{"formula": "GaN (gallium nitride)", "case": "Vac_Ga-Ge_Ga complex, charge 0, spin 1, about C1 symmetry, nucleus: Ga with 4 N at 1.92 to 1.97 Å, 4.76 Å from the atom with the most spin", "xc": "hybrid DFT (HSE06)", "remark": "the isotropic part lacks core polarization", "principal value of A(⁶⁹Ga) closest to zero [MHz]": -50.8, "⁶⁹Ga A-tensor eigenvalue of intermediate magnitude [MHz]": -52.1, "gallium-69 hyperfine parameter along the principal axis of strongest coupling [MHz]": -52.6}
{"formula": "interstitial H in non-crystalline InGaZnO4", "case": "168-atom sample no. 6, Fermi level at the conduction band minimum, against ½H2", "xc": "DD-PBE0", "remark": "a learned potential made the glass; the activation energy is too high, to judge by measurements", "formation plus migration energy for long-range diffusion, from the lowest-energy site, charge state +1 [eV]": 0.75}
{"formula": "dissociation of [WO2Cl2(OH)(H2O)]⁻ into [WO2Cl2(OH)2]²⁻ and H⁺ in water", "xc": "r²SCAN-D4/SMD//B3LYP-D4 with 12 explicit outer waters", "remark": "the same calculation in ωB97M-V/SMD missed its lab check; the method's mean absolute error on like measurements is 2.6 log units", "negative base-10 logarithm of the acid dissociation constant at 25 °C": -0.4}
{"formula": "wurtzite GaN with Sc on 16.7% of the cation sites, with the dopants filling whole columns along c", "case": "stress-free, Ga40Sc8N48 cell, uniform polarization reversal through the layered hexagonal structure", "xc": "DFT (PBEsol)", "remark": "the same calculation in r2SCAN+rVV10 missed its lab check; real films switch at far lower fields", "homogeneous-switching coercive field from the path's steepest slope, forward [MV/cm]": 31.8, "homogeneous-switching coercive field from the path's steepest slope, backward [MV/cm]": 31.9}
{"formula": "bare Ru(0001) versus methylated amorphous SiO2 (a model of SiOCH), with 2.8 Si-CH3 and 1.4 OH per nm²", "case": "initial uptake of dicarbonyl(cyclopentadienyl)(ethyl)ruthenium after the inhibitor bis(dimethylamino)dimethylsilane (100 Pa; a layer with a one-molecule gap in each cell wherever it stays, which leaves SiOCH with none), precursor at 10 Pa", "xc": "transition-state theory on r²SCAN+rVV10 (no better than guessing on published processes)", "remark": "this method missed its lab check on sticking probabilities; first steps on ideal surfaces, not a film's selectivity; one patch of a glass that a learned potential made; the slab may have a lower form; this approach missed its lab check on selectivity; uptake on Ru(0001) may be too high", "decadic logarithm of the uptake rate ratio r(Ru(0001))/r(SiOCH) at 150 °C": 15.0, "decadic logarithm of the uptake rate ratio r(Ru(0001))/r(SiOCH) at 250 °C": 12.3, "decadic logarithm of the uptake rate ratio r(Ru(0001))/r(SiOCH) at 350 °C": 10.4}
{"formula": "hydroxylated α-cristobalite SiO2(101) with 4.9 single silanols per nm², after adsorption of 3.7 HF per nm²", "case": "reaction HF(g) → HF(surface, split or whole), 1.63 nm² cell", "xc": "RPA@PBEsol//r²SCAN+rVV10", "remark": "not checked against measurements", "mean reaction energy between zero coverage and this coverage [eV]": -0.80}
{"formula": "gas-phase dissociation ZnH(NHtBu) → Zn(NHtBu) + H", "xc": "PBE0-D3(BJ)//ωB97X-D3(BJ)", "remark": "not checked against measurements", "bond dissociation energy at 0 K [eV]": 3.34}
{"formula": "gas-phase reaction [SnF2]2 → 2 SnF2", "xc": "a collision-limit estimate on CCSD(T)//PBE0-D3(BJ)", "remark": "not checked against measurements", "log₁₀ of the upper-bound high-pressure-limit rate coefficient in s⁻¹ at 200 °C": 1.0, "log₁₀ of the upper-bound high-pressure-limit rate coefficient in s⁻¹ at 300 °C": 3.9, "log₁₀ of the upper-bound high-pressure-limit rate coefficient in s⁻¹ at 400 °C": 6.0}
{"formula": "clean Si(001)-2×1", "case": "neutral Pb atom on Si's site, 2.36 nm² cell", "xc": "r²SCAN+rVV10", "remark": "this method missed its lab check", "energy change on moving the atom from the ninth layer to the top layer [eV]": -1.75, "E_seg, 9th → 2nd layer (negative if favorable) [eV]": -0.49, "E(layer 3, between dimer rows) − E(layer 9) [eV]": -0.43, "E_seg(9→3), site below a dimer row, negative = favourable [eV]": -0.24, "segregation energy from the ninth to the fourth atomic layer (between the dimer rows), negative if favourable [eV]": -0.33, "segregation energy to the 4th atomic layer from the 9th, under a dimer row (negative = energetically favored) [eV]": 0.08}
{"formula": "BCl3 on pristine cubic (bixbyite) Y2O3(111)", "case": "coverage 0.52 per nm², reacted: split into BCl2 (on O) and Cl (on Y), 1 B-Cl bond opened", "xc": "HSE06-D3//r²SCAN+rVV10", "remark": "not checked against measurements; other products may be lower", "reaction energy for chemisorption from the gas, with reaction at the surface (negative = exothermic) [eV]": -4.46}
{"formula": "WBr* + H* → W* + HBr* on W(110)", "xc": "harmonic transition-state theory on r²SCAN+rVV10//rev-vdW-DF2", "remark": "the same calculation in rev-vdW-DF2 missed its lab check on barriers", "log10 of the reverse reaction rate per site in s⁻¹ at unit coverages and 300 °C": 10.3}
{"formula": "2H-MoS2", "case": "Vac_Mo-O_S complex, 2H polytype, at the measured lattice, charge -2", "xc": "DFT (r2SCAN)", "remark": "such values missed their lab check, which had only other elements", "mean initial-state Mo 3d binding energy shift of 2 atoms at 4.2 Å from the defect centre, relative to the pristine crystal [eV]": -1.04}